Simulation summary

Formula	System	Theory	Remark	Common logarithm of the net per-site reaction rate in s⁻¹ at 150 °C, competition from other reactions ignored	Common logarithm of the net per-site reaction rate in s⁻¹ at 250 °C, competition from other reactions ignored	Common logarithm of the net per-site reaction rate in s⁻¹ at 350 °C, competition from other reactions ignored
non-crystalline SiO2 with 4.1 surface OH groups per square nanometer	reaction O-H* + RuO4 → O-RuO3(OH)* at a full inhibitor layer of 1,3-dimethylimidazol-2-ylidene (bound by IMe + H* → C5H9N2*; 0.7 per nm²), 1.45 nm² surface unit cell, gas-phase pressure of 10 Pa	transition-state theory on r²SCAN+rVV10	not checked against measurements; one patch of a glass that a learned potential made; the product can fall back, so it assumes a further step that takes 1 s; the slab has a lower form; with estimated vibrations	-18.2	-17.0	-16.2
pristine (100) surface of TiN	reaction [C5H4N]* + Ru(EtCp)(dmpd) → dmpd* + [C5H4N]Ru(EtCp)* (Ru(EtCp)(dmpd) = (2,4-dimethylpentadienyl)(ethylcyclopentadienyl)ruthenium) at a full inhibitor layer of pyridine (bound by pyridine → C5H4N* + ½ H2; 4.5 per nm²), less one molecule per cell,, 1.78 nm² surface unit cell, gas-phase pressure of 10 Pa	transition-state theory on rev-vdW-DF2//r²SCAN+rVV10	not checked against measurements; a structure isn't fully relaxed; from a constrained structure, not a true saddle; its electronic state is in doubt; the final products' energy is unknown; with estimated vibrations	-77.1	-62.6	-52.8